With DFT (PBE), we obtain for MgGe2ZnO4 [Cmmm] (remark: doubtful: the cell and its end members may not have kept one structure) a mixing enthalpy with respect to Cmmm Mg3ZnO4 and Cmmm Ge3ZnO4 of 75.54 meV/atom.